bare Mo(110), reaction MoCl5 → MoCl4* + Cl* at a full inhibitor layer of ethanethiol (bound by EtSH → C2H5S* + ½ H2; 5.9 per nm²), 1.54 nm² cell, gas at 10 Pa by transition-state theory on rev-vdW-DF2//r²SCAN+rVV10 (remark: not checked against measurements; each molecule is taken to wait as the bound ion; from a constrained structure, not a true saddle; the adsorbed precursor is ionized, so this holds only at about one per cell; the inhibitors move aside, over an unknown barrier; the product can fall back, so it assumes a further step that takes 1 s; the top may be a constrained point on the way into the layer; with estimated vibrations) → log₁₀ of the net reaction rate per surface site (s⁻¹) at 250 °C, side reactions ignored -7.6, log₁₀ of the net reaction rate per surface site (s⁻¹) at 400 °C, side reactions ignored -6.2, log₁₀ of the net reaction rate per surface site (s⁻¹) at 550 °C, side reactions ignored -6.2
amorphous SiO<sub>2</sub> with 4.1 OH/nm², reaction [C2H3O2]* + Ru(chd)(CO)3 → [C2H3O2]Ru(chd)(CO)2* + CO (Ru(chd)(CO)3 = tricarbonyl(1,3-cyclohexadiene)ruthenium) at a full inhibitor layer of acetic acid (bound by AcOH + OH* → C2H3O2* + H2O; 3.4 per nm²), less one molecule per cell,, in-plane cell area 1.45 nm², pressure of the gas 10 Pa by transition-state theory on HSE06-D3(BJ)//r²SCAN+rVV10 (remark: not checked against measurements; from a constrained structure, not a true saddle; one patch of a glass that a learned potential made; the slab has a lower form; with estimated vibrations) → log₁₀ of the net reaction rate per surface site (s⁻¹) at 150 °C, side reactions ignored -14.2, log₁₀ of the net reaction rate per surface site (s⁻¹) at 250 °C, side reactions ignored -11.5, log₁₀ of the net reaction rate per surface site (s⁻¹) at 350 °C, side reactions ignored -9.6
amorphous Al<sub>2</sub>O<sub>3</sub> with 7.2 OH/nm², reaction Mo(CO)6 → Mo(CO)5* + CO at a full inhibitor layer of ethanethiol (bound by EtSH + OH* → C2H5S* + H2O; 4.5 per nm²), less one molecule per cell,, in-plane cell area 1.11 nm², pressure of the gas 10 Pa by transition-state theory on r²SCAN+rVV10 (remark: not checked against measurements; one patch of a glass that a learned potential made; the slab has a lower form; with estimated vibrations) → log₁₀ of the net reaction rate per surface site (s⁻¹) at 150 °C, side reactions ignored -7.8, log₁₀ of the net reaction rate per surface site (s⁻¹) at 250 °C, side reactions ignored -6.5, log₁₀ of the net reaction rate per surface site (s⁻¹) at 350 °C, side reactions ignored -5.6
clean Ru(0001), reaction Ru(cymene)(chd) → Ru(cymene)* + chd* (Ru(cymene)(chd) = (1,3-cyclohexadiene)(p-cymene)ruthenium) at a full inhibitor layer of bis(dimethylamino)dimethylsilane (bound by SiMe2(NMe2)2 → SiC6H17N2* + ½ H2; 1.9 per nm²), in-plane cell area 1.57 nm², pressure of the gas 10 Pa by transition-state theory on rev-vdW-DF2//r²SCAN+rVV10 (remark: not checked against measurements; from a constrained structure, not a true saddle; the final products' energy is unknown; the inhibitors move aside, over an unknown barrier; the top may be a constrained point on the way into the layer; with estimated vibrations) → log₁₀ of the net reaction rate per surface site (s⁻¹) at 150 °C, side reactions ignored -49.3, log₁₀ of the net reaction rate per surface site (s⁻¹) at 250 °C, side reactions ignored -40.4, log₁₀ of the net reaction rate per surface site (s⁻¹) at 350 °C, side reactions ignored -34.3
amorphous Si3N4 with 4.3 NH2 and 4.3 NH per nm², reaction [C5H9O2]* + HfCl4 → Cl* + [C5H9O2]HfCl3 at a full inhibitor layer of pivalic acid (bound by tBuCOOH + NH2* → C5H9O2* + NH3; 3.4 per nm²), 1.16 nm² cell, gas at 10 Pa by transition-state theory on HSE06-D3(BJ)//r²SCAN+rVV10 (remark: not checked against measurements; from a constrained structure, not a true saddle; its edge-sharing tetrahedra may be unusually reactive; one patch of a glass that a learned potential made; the final products' energy is unknown; the slab has a lower form; with estimated vibrations) → log₁₀ of the net reaction rate per surface site (s⁻¹) at 150 °C, side reactions ignored -41.9, log₁₀ of the net reaction rate per surface site (s⁻¹) at 250 °C, side reactions ignored -34.2, log₁₀ of the net reaction rate per surface site (s⁻¹) at 350 °C, side reactions ignored -29.0
Si(100)-2×1:Cl, with a single Cl on every dimer atom, reaction Cl* + PH3 → PH2* + HCl, in-plane cell area 1.18 nm², pressure of the gas 10 Pa by transition-state theory on r²SCAN+rVV10 (remark: this method missed its lab check on sticking probabilities) → log₁₀ of the net reaction rate per surface site (s⁻¹) at 150 °C, side reactions ignored -8.5, log₁₀ of the net reaction rate per surface site (s⁻¹) at 250 °C, side reactions ignored -6.7, log₁₀ of the net reaction rate per surface site (s⁻¹) at 350 °C, side reactions ignored -5.4, log₁₀ of the net reaction rate per surface site (s⁻¹) at 450 °C, side reactions ignored -4.5
clean TiN (100) facet, reaction Ru(tmm)(CO)3 → Ru(tmm)(CO)2* + CO* (Ru(tmm)(CO)3 = tricarbonyl(trimethylenemethane)ruthenium) at a full inhibitor layer of 3-hexyne (bound by hexyne → C6H9* + ½ H2; 2.8 per nm²), in-plane cell area 1.78 nm², pressure of the gas 10 Pa by transition-state theory on optB88-vdW//r²SCAN+rVV10 (remark: not checked against measurements; from a constrained structure, not a true saddle; its electronic state is in doubt; the product can fall back, so it assumes a further step that takes 1 s; with estimated vibrations) → log₁₀ of the net reaction rate per surface site (s⁻¹) at 150 °C, side reactions ignored -18.0, log₁₀ of the net reaction rate per surface site (s⁻¹) at 250 °C, side reactions ignored -17.2, log₁₀ of the net reaction rate per surface site (s⁻¹) at 350 °C, side reactions ignored -16.6
bare W(110), reaction BuSH → SBu* + H* (by S-H scission; BuSH = butanethiol), 1.13 nm² cell, gas at 10 Pa by transition-state theory on rev-vdW-DF2//r²SCAN+rVV10 (remark: this method missed its lab check on sticking probabilities; an upper limit; no saddle was found) → log₁₀ of the net reaction rate per surface site (s⁻¹) at 150 °C, side reactions ignored 4.4, log₁₀ of the net reaction rate per surface site (s⁻¹) at 250 °C, side reactions ignored 4.4, log₁₀ of the net reaction rate per surface site (s⁻¹) at 350 °C, side reactions ignored 4.3, log₁₀ of the net reaction rate per surface site (s⁻¹) at 450 °C, side reactions ignored 4.3
OH-covered Cu<sub>2</sub>O(100) (5.6 bridging OH per nm²), a model for native Cu oxide, reaction [C4H9S]* + HfCl4 → Cl* + [C4H9S]HfCl3 at a full inhibitor layer of butanethiol (bound by BuSH + OH* → C4H9S* + H2O; 5.6 per nm²), in-plane cell area 1.43 nm², pressure of the gas 10 Pa by transition-state theory on HSE06-D3(BJ)//r²SCAN+rVV10 (remark: not checked against measurements; from a constrained structure, not a true saddle; the final products' energy is unknown; with estimated vibrations) → log₁₀ of the net reaction rate per surface site (s⁻¹) at 150 °C, side reactions ignored -39.9, log₁₀ of the net reaction rate per surface site (s⁻¹) at 250 °C, side reactions ignored -32.3, log₁₀ of the net reaction rate per surface site (s⁻¹) at 350 °C, side reactions ignored -27.1
amorphous HfO<sub>2</sub> with 6.7 OH/nm², reaction C2H5* → C2H4 + H* at a full inhibitor layer of iodoethane (bound by EtI → C2H5* + I*; 1.7 per nm²), 1.19 nm² surface unit cell by transition-state theory on ωB97M-V//r²SCAN+rVV10 (remark: r2SCAN+rVV10 missed its lab check on layers' densities and losses; one patch of a glass that a learned potential made) → log₁₀ of the net reaction rate per surface site (s⁻¹) at 150 °C, side reactions ignored -13.2, log₁₀ of the net reaction rate per surface site (s⁻¹) at 250 °C, side reactions ignored -8.2, log₁₀ of the net reaction rate per surface site (s⁻¹) at 350 °C, side reactions ignored -4.7, log₁₀ of the net reaction rate per surface site (s⁻¹) at 450 °C, side reactions ignored -2.3
a-Si<sub>2</sub>N<sub>2</sub>O (NH<sub>2</sub>: 1.7 nm⁻², OH: 3.4 nm⁻², NH: 3.4 nm⁻²), reaction O-H* + Ge2H6 → O-GeH3* + GeH4, in-plane cell area 1.18 nm², pressure of the gas 10 Pa by transition-state theory on rev-vdW-DF2//r²SCAN+rVV10 (remark: this method missed its lab check on sticking probabilities; a lower path may exist; its edge-sharing tetrahedra may be unusually reactive; one patch of a glass that a learned potential made; the saddle may be that of another motion; the slab has a lower form; with estimated vibrations) → log₁₀ of the net reaction rate per surface site (s⁻¹) at 150 °C, side reactions ignored -15.7, log₁₀ of the net reaction rate per surface site (s⁻¹) at 250 °C, side reactions ignored -12.8, log₁₀ of the net reaction rate per surface site (s⁻¹) at 350 °C, side reactions ignored -10.8, log₁₀ of the net reaction rate per surface site (s⁻¹) at 450 °C, side reactions ignored -9.3
hydroxylated monoclinic ZrO2(-111), with 4.5 bridging OH per nm², reaction O-H* + HfI4 → O-HfI3* + HI, 1.33 nm² cell, gas at 10 Pa by transition-state theory on HSE06-D3(BJ)//r²SCAN+rVV10 (remark: r2SCAN+rVV10 missed its lab check on sticking probabilities; a lower path may exist; includes a rearrangement of the surface; other bonds change too) → log₁₀ of the net reaction rate per surface site (s⁻¹) at 150 °C, side reactions ignored -6.1, log₁₀ of the net reaction rate per surface site (s⁻¹) at 250 °C, side reactions ignored -1.9, log₁₀ of the net reaction rate per surface site (s⁻¹) at 350 °C, side reactions ignored 0.8, log₁₀ of the net reaction rate per surface site (s⁻¹) at 450 °C, side reactions ignored 2.8
amorphous TiO<sub>2</sub> with 4.1 OH/nm², reaction O-H* + Ru(EtCp)2 → O-Ru(EtCp)* + EtCpH (Ru(EtCp)2 = bis(ethylcyclopentadienyl)ruthenium) at a full inhibitor layer of pyridine (bound by pyridine + H* → C5H6N*; 1.4 per nm²), in-plane cell area 1.46 nm², pressure of the gas 10 Pa by transition-state theory on r²SCAN+rVV10 (remark: not checked against measurements; one patch of a glass that a learned potential made; the reference layer relaxed to a lower form; with estimated vibrations) → log₁₀ of the net reaction rate per surface site (s⁻¹) at 150 °C, side reactions ignored -18.2, log₁₀ of the net reaction rate per surface site (s⁻¹) at 250 °C, side reactions ignored -15.1, log₁₀ of the net reaction rate per surface site (s⁻¹) at 350 °C, side reactions ignored -12.9
clean Cu(111), reaction [C6H6N]* + HfCp2Cl2 → Cl* + [C6H6N]Hf(C5H5)2Cl (HfCp2Cl2 = dichlorobis(cyclopentadienyl)hafnium) at a full inhibitor layer of aniline (bound by aniline → C6H6N* + ½ H2; 5.4 per nm²), less one molecule per cell,, in-plane cell area 1.48 nm², pressure of the gas 10 Pa by transition-state theory on rev-vdW-DF2//r²SCAN+rVV10 (remark: not checked against measurements; a surface atom is drawn up, over an unknown barrier; an inhibitor lifts off the surface, over an unknown barrier; an unconfirmed saddle; with estimated vibrations) → log₁₀ of the net reaction rate per surface site (s⁻¹) at 150 °C, side reactions ignored -21.3, log₁₀ of the net reaction rate per surface site (s⁻¹) at 250 °C, side reactions ignored -17.4, log₁₀ of the net reaction rate per surface site (s⁻¹) at 350 °C, side reactions ignored -14.8
clean (001) surface of C54-TiSi<sub>2</sub>, reaction pyridine → C5H4N* + H* (by C-H scission), in-plane cell area 1.57 nm², pressure of the gas 10 Pa by transition-state theory on rev-vdW-DF2//r²SCAN+rVV10 (remark: this method missed its lab check on sticking probabilities; assumes that the H is carried off; other bonds change too; the slab has a lower form) → log₁₀ of the net reaction rate per surface site (s⁻¹) at 150 °C, side reactions ignored 4.5, log₁₀ of the net reaction rate per surface site (s⁻¹) at 250 °C, side reactions ignored 4.4, log₁₀ of the net reaction rate per surface site (s⁻¹) at 350 °C, side reactions ignored 4.4, log₁₀ of the net reaction rate per surface site (s⁻¹) at 450 °C, side reactions ignored 4.3